| Formula | Symmetry | Case | Theory | Remark | Volume per atom [Å³/atom] |
|---|---|---|---|---|---|
| B2Cu3Y | P6/mmm | - | DFT-PBEsol | - | 11.7 |
| Br3IO2W2 | P1 | - | DFT (LDA) | - | 20.8 |
| CMgNiRh2 | P4/mmm | (110) in-plane biaxial strain of -2.4% | OFR2 | - | 11.9 |
| Mg2SeTe | R-3m | -2.4% biaxial strain in the (0001) plane | PET-OMAD-S (machine-learned potential) | - | 22.2 |
| AuCuSb2Sn2 | P-4m2 | - | DFT (r2SCAN) | - | 24.6 |
| GaO4Ta | Cmmm | - | revTPSS | - | 11.1 |
| GaO6RuSr2 | Fm-3m | - | HSE12s | not the ground state | 11.6 |
| CaMg2O8P2 | R-3 | - | DFT-PBEsol | - | 10.6 |